* rutile GeO<sub>2</sub>, vacancy on the Ge sublattice (VGe), charge -2, spin 1, about Ci symmetry, nucleus: Ge with 6 O at 1.87 to 1.94 Å, 3.27 Å from the atom with the most spin, mean of 2 alike: HSE06 (remark: the isotropic part lacks core polarization) smallest-magnitude principal value of the ⁷³Ge hyperfine tensor 0.60 MHz, ⁷³Ge hyperfine principal value A<sub>2</sub> (ordered by magnitude) 0.71 MHz, ⁷³Ge principal hyperfine coupling constant (largest in magnitude) 0.73 MHz
* zinc-blende SiGe (No. 216), complex formed by a vacancy on the Si sublattice and a B dopant on a Ge site (VSi–BGe), an ordered alloy, charge -1, spin 1, about C3v symmetry, nucleus: Ge with 4 Si at 2.40 to 2.41 Å, 4.08 Å from the atom with the most spin, mean of 3 alike: HSE06 (remark: the ground state is unsure; the isotropic part lacks core polarization) smallest-magnitude principal value of the ⁷³Ge hyperfine tensor -3.36 MHz, ⁷³Ge hyperfine principal value A<sub>2</sub> (ordered by magnitude) -3.48 MHz, ⁷³Ge principal hyperfine coupling constant (largest in magnitude) -5.73 MHz